DFT results

Within r2SCAN+rVV10, EtCOOH adsorbed on bare C54-TiSi2(001) (coverage 0.64 per nm², intact) (remark: not checked against measurements; the thin slab distorts; the surface is metastable, as it has a lower form; a bond of the surface opens) is found to have an adsorption energy (negative if bound) of -2.21 eV.
benzene adsorbed on bare anatase TiO2(101) (coverage 0.86 per nm², intact) was studied in rev-vdW-DF2//r2SCAN+rVV10, where its adsorption energy (negative if bound) equals -0.49 eV.
Within RPBE-D3//r2SCAN+rVV10, acetylacetone (enol) adsorbed on Si(110), with one H on each top Si atom (coverage 0.80 per nm², intact) (remark: not checked against measurements; at best metastable, as a reacted form is lower in r2SCAN+rVV10) is found to have an adsorption energy (negative if bound) of -0.38 eV.
Within r2SCAN+rVV10, HfF4 on amorphous SiO2 with 4.1 Si-CH3 groups/nm² (coverage 0.69 per nm², intact) (remark: not checked against measurements; one small patch, and a learned potential made the glass) is found to have an adsorption energy (negative if bound) of -1.01 eV.
Within HSE06-D3//r2SCAN+rVV10, SiMe3(NHSiMe3) adsorbed on bare Si0.5Ge0.5(100), with buckled dimers (p(2×2)) (coverage 0.82 per nm², intact) (remark: the same calculation in r2SCAN+rVV10 missed its lab check; one random arrangement of the alloy) is found to have an adsorption energy (negative if bound) of -1.27 eV.
Within r2SCAN+rVV10//rev-vdW-DF2, F-precovered Ir(111) (13.6 F per nm²) with adsorbed NH3 (1.03 nm² cell) (remark: the same calculation in rev-vdW-DF2 missed its lab check on clean surfaces) is found to have an adsorption energy (negative if bound) of -3.42 eV and a change in adsorption energy from the clean surface (positive if weaker) of -1.94 eV.
SiH4 on (CH3)3CN-precovered Mo(110) (1.7 (CH3)3CN/nm²) (1.75 nm² cell) was studied in RPBE//rev-vdW-DF2 (remark: the same calculation in rev-vdW-DF2 missed its lab check on clean surfaces; an adsorbed state may be short-lived; it may split as it lands), where its adsorption energy (negative if bound) equals -1.89 eV.
iPrOH adsorbed on fluorinated α-Al2O3(0001), with 15.3 bridging F per nm² (coverage 0.73 per nm², intact) was studied in r2SCAN+rVV10 (remark: not checked against measurements), where its adsorption energy (negative if bound) equals -0.34 eV.
Within rev-vdW-DF2//r2SCAN+rVV10, TiCl4 adsorbed on bare monoclinic ZrO2(-111) (coverage 0.75 per nm², intact) (remark: not checked against measurements) is found to have an adsorption energy (negative if bound) of -2.56 eV.
HCl(ads) on Si-terminated t-MoSi2(112) (Cl precoverage = 8.1 nm⁻²) (1.24 nm² cell) was studied in optB88-vdW//rev-vdW-DF2 (remark: the same calculation in rev-vdW-DF2 missed its lab check on clean surfaces; the surface itself rearranges; the layer rearranges into a lower form than its reference; may include a further rebuilding of the surface), where its adsorption energy (negative if bound) equals -0.25 eV and its change in adsorption energy from the clean surface (positive if weaker) equals 0.06 eV.
ZnEt2 adsorbed on fluorinated monoclinic HfO2(-111), with 18.3 F per nm² (coverage 0.76 per nm², intact) was studied in r2SCAN+rVV10 (remark: not checked against measurements; the surface is metastable, as it has a lower form; a bond of the surface opens), where its adsorption energy (negative if bound) equals -0.66 eV.
Within rev-vdW-DF2, SiCl2 adsorbed on Ru(0001), with a quarter layer of O in hcp hollows (2×2) (coverage 0.99 per nm², intact) (remark: not checked against measurements; a bond of the surface opens) is found to have an adsorption energy (negative if bound) of -3.18 eV.
C2H6 adsorbate on a distorted, bare cubic TaN(100) slab (coverage 0.65 per nm², intact) was studied in r2SCAN+rVV10 (remark: this method missed its lab check; the thin slab distorts; the surface is metastable, as it has a lower form), where its adsorption energy (negative if bound) equals -0.36 eV.
atomic F adsorbed on Al-terminated θ-CuAl2(001) was studied in optB88-vdW//rev-vdW-DF2 (remark: the same calculation in rev-vdW-DF2 missed its lab check), where its adsorption energy (negative if bound) equals -5.67 eV and its formation energy (against HF(g) and H2(g)) equals -1.88 eV.
Within vdW-DF2, clean TiN(100) with adsorbed SiH3 (coverage 0.86 per nm², intact) (remark: the same calculation in r2SCAN+rVV10 missed its lab check) is found to have an adsorption energy (negative if bound) of -1.83 eV.
EtOH adsorbed on bare Al(111) (coverage 0.91 per nm², intact) was studied in r2SCAN+rVV10 (remark: this method missed its lab check), where its adsorption energy (negative if bound) equals -0.62 eV.